Computed values

| formula | symmetry | system | method | compression modulus [GPa] | expt. |
|---|---|---|---|---|---|
| hexagonal-diamond germanium | P63/mmc | initial structure: lonsdaleite | DFT-PBEsol | 66 | Ge (Fd-3m): bulk modulus 77.2 GPa |
| GeSnO2 | P4mm | - | DFT-PBEsol | 49 | - |
| Pd-Pt-Ni compound Pd2PtNi5 | Cmmm | - | MACE-MPA-0 (machine-learned potential) | 195 | - |
| zinc iron nickel oxide (ZnFeNiO4) | Imma | - | CHGNet 0.3.0 (machine-learned potential) | 97 | - |